First-principles data

We ran GGA-PBE on Pt-site Pd in CoPtAl2 (space group P4/mmm, no. 123) (25% Pd substitution) and found that its N(E) within ~0.4 eV of E_F is 0.407 states/eV per atom, its spin polarization ratio near the Fermi energy is 7.14 %, its total spin magnetic moment of the cell is 3.092 Bohr magnetons and its maximum local spin moment is 0.809 Bohr magnetons. When a (001)-oriented surface of MnZnTe2 (space group Pnnm, no. 58) (4.2 Å thick film) is calculated with GGA-PBE, the N(E) within ~0.4 eV of E_F is 0.278 states/eV per atom, the spin polarization ratio near the Fermi energy is 10.89 % and the maximum local spin moment is 4.369 Bohr magnetons. When Al-site In (11-fold site) in Pt2Al3 (space group P-3m1, no. 164) (1/18 substitution) is calculated with PW91, the N(E) within ~0.4 eV of E_F is 0.193 states/eV per atom. When NaHgAs (space group P4/nmm, no. 129) is calculated with GGA-PBEsol, the N(E) within ~0.4 eV of E_F is 0.168 states/eV per atom. When Al13Os4 (space group P-1, no. 2) is calculated with GGA-PBE, the N(E) within ~0.4 eV of E_F is 0.254 states/eV per atom. We ran r2SCAN meta-GGA on NiSc (space group P4/mmm, no. 123) ((001) biaxial strain, ε_∥ = +3%) and found that its N(E) within ~0.4 eV of E_F is 0.681 states/eV per atom. We ran optB88-vdW on In-site Zn in InGaTe2 (space group R-3m, no. 166) (1/7 substitution) and found that its N(E) within ~0.4 eV of E_F is 0.333 states/eV per atom. We ran GGA-PBE on Zn substituting for Al in Mo4Al2CN (space group P-3m1) (25% Zn) and found that its N(E) within ~0.4 eV of E_F is 0.705 states/eV per atom. When Na4ZnHg3As4 (space group I-42m, no. 121) is calculated with GGA-PBEsol (remark: doubtful), the N(E) within ~0.4 eV of E_F is 0.137 states/eV per atom. We ran vdW-DF-cx on a neutral Au-on-In antisite (site 3 of 5) in Au4In7Sb (space group Amm2) (24-atom cell) and found that its N(E) within ~0.4 eV of E_F is 0.341 states/eV per atom. When TaCuS2 (space group P63mc, no. 186) is calculated with GGA-PBE, the N(E) within ~0.4 eV of E_F is 0.050 states/eV per atom. We ran r²SCAN+D3(BJ) on a neutral vacancy on the N sublattice in calcium diazenide (space group I4/mmm, no. 139) (supercell size: 24 atoms) and found that its N(E) within ~0.4 eV of E_F is 0.459 states/eV per atom. When Fe4Co3Pd (space group Im-3m) is calculated with r2SCAN meta-GGA, the N(E) within ~0.4 eV of E_F is 0.643 states/eV per atom, the spin polarization ratio near the Fermi energy is -57.83 % and the maximum local spin moment is 3.106 Bohr magnetons. We ran GGA-PBE on N-site C in TiMoN2 (space group P-6m2, no. 187) (12.5% C-doped, under +0.8% (0001) epitaxial strain) and found that its N(E) within ~0.4 eV of E_F is 0.385 states/eV per atom. We ran MS2 on a neutral Ru-on-La antisite in LaRu2P2 (space group I4/mmm, no. 139) (supercell size: 25 atoms) and found that its N(E) within ~0.4 eV of E_F is 0.421 states/eV per atom. We ran GGA-PBE on a neutral vacancy on the Co sublattice in YCoGa5 (space group P4/mmm, no. 123) (supercell size: 28 atoms) and found that its N(E) within ~0.4 eV of E_F is 0.394 states/eV per atom. We ran GGA-PBEsol on a neutral vacancy on the N sublattice in cubic scandium mononitride (supercell size: 32 atoms) and found that its N(E) within ~0.4 eV of E_F is 0.147 states/eV per atom. When CaFe2PAs (space group I4mm, no. 107) is calculated with GGA-PBE, the N(E) within ~0.4 eV of E_F is 0.580 states/eV per atom. We ran r2SCAN meta-GGA on Ti-site vanadium in Ti2ZrCN2 (space group I4/mmm, no. 139) (1/10 substitution) and found that its N(E) within ~0.4 eV of E_F is 0.364 states/eV per atom. We ran GGA-PBEsol on SnPt3SSe7 (space group Pm, no. 6) and found that its N(E) within ~0.4 eV of E_F is 0.202 states/eV per atom. When Zr substituting for Ti in TiWCN (space group P3m1) (25% Zr) is calculated with GGA-PBE, the N(E) within ~0.4 eV of E_F is 0.363 states/eV per atom, the spin polarization ratio near the Fermi energy is -4.54 % and the maximum local spin moment is 0.474 Bohr magnetons. We ran GGA-PBEsol on neutral interstitial H in TaWMoP3 (space group P3m1, no. 156) (supercell size: 24 atoms) and found that its N(E) within ~0.4 eV of E_F is 0.399 states/eV per atom. When Ta2NbN3 (space group Pmm2) is calculated with GGA-PBEsol (remark: doubtful), the N(E) within ~0.4 eV of E_F is 0.119 states/eV per atom. We ran GGA-PBEsol on hcp Ag (space group P63/mmc) (remark: doubtful) and found that its N(E) within ~0.4 eV of E_F is 0.282 states/eV per atom.